{"compound": "the reaction Ta(CH3OH)(CH3O)4N* → Ta(CH3O)4N* + CH3OH* on N-terminated ε-TaN(10-11)", "method": "rev-vdW-DF2", "remark": "this method missed its lab check; the barrier may be far too high, as the path may not begin at the reactant's lowest pose", "forward barrier Ea,fwd, referenced to the adsorbed reactant [eV]": 0.39}
{"compound": "amorphous oxide with a metal composition of In:Ga:Zn = 1:3:2", "system": "Ga atom (bonded to 4 O; 3.88 Å from the defect) at interstitial H (charge +1; as a hydroxyl; nearest metals Ga at 2.3 Å, Ga at 2.4 Å, Zn at 2.5 Å, Zn at 2.9 Å and Ga at 3.1 Å)", "method": "HSE06 on r²SCAN geometries", "remark": "such values missed their lab check; a learned potential made the glass; includes a lasting rearrangement of the glass", "⁷¹Ga quadrupolar coupling constant C_Q [MHz]": 13.9}
{"compound": "a Ga dangling bond (backed by three N) near the interface of HfO2 on GaN(0001)", "system": "0.7 Å into the GaN from interface 1, the Ga face, (0001), of GaN against HfO2, total charge 0, reaction: Ga-H + H2O → Ga-OH + H2", "method": "HSE06", "remark": "one path at one site in one model; not checked against measurements", "E_rel of the initial state (ref. charge-neutral passivated site alone and free H2O) [eV]": 0.05, "ETS − [E(neutral passivated site) + E(H2O, gas)] [eV]": 1.40, "energy of the final state with respect to the neutral passivated site alone and a free H2O molecule [eV]": 0.08}
{"compound": "reaction of IrClF5 with HCl to form IrCl2F4 and HF in the gas phase", "method": "ωB97X-D3(BJ)", "length of the reacting Ir–F bond in the first reactant [Å]": 1.84, "Ir–F Mayer bond order in the first reactant (reacting bond)": 0.93, "Hirshfeld partial charge on the Ir atom of the first reactant [e]": 0.78, "r(H-Cl) for the reacting bond of reactant 2 [Å]": 1.28, "Mayer bond order in reactant 2 of the H–Cl bond involved in the reaction": 0.99}
{"compound": "HNMe2 adsorbed on hydroxylated α-Al2O3(0001), with 5.1 terminal OH and 5.1 bridging OH per nm²", "system": "coverage 0.73 per nm², reacted: C2H8N (with H from the surface, unbound)", "method": "RPBE-D3//r²SCAN+rVV10", "remark": "not checked against measurements; other products may be lower", "reaction energy for chemisorption from the gas, with reaction at the surface (negative = exothermic) [eV]": -1.86}
{"compound": "oxidation of the Ge–Ge bond in the germanium cluster model GeH2(GeH3)–GeH3 by HO2⁻ in aqueous solution", "system": "1 extra explicit H2O, 1 M etchant, one-step oxidation", "method": "PBE0-D3(BJ)/SMD//B3LYP-D4", "remark": "this method missed its lab check; with so few waters the barrier may be far off; ωB97M-V's barriers for Ge and SiGe are far above those from measured etch rates", "activation free energy at 25 °C (largest rise from the reactants or any earlier minimum) [kJ mol⁻¹]": 98.6, "log₁₀(k_TST/s⁻¹) per bond (25 °C, [etchant] = 1 M)": -4.5}
{"compound": "InN (P63mc) with S on 2.78% of the N sites (8.9×10²⁰ cm⁻³)", "system": "periodic array of neutral dopants, at the undoped r2SCAN lattice, no spin-orbit coupling", "method": "LAK on r²SCAN geometries", "remark": "the same calculation in HSE06 missed its lab check", "EF − EV [eV]": 1.883, "blue shift of the absorption edge [eV]": 1.692, "electron optical mass [m_e]": 0.413, "unscreened free-carrier plasma energy [eV]": 1.72}
{"compound": "reaction Cu(cyclo[CCHCHCHCH])(P(CH3)3)* → Cu(P(CH3)3)* + cyclo[CCHCHCHCH]* on Al-terminated θ-CuAl2(001)", "method": "rev-vdW-DF2", "remark": "this method puts whole depositions too far uphill", "reaction energy for separately adsorbed reactants and products [eV]": -0.72}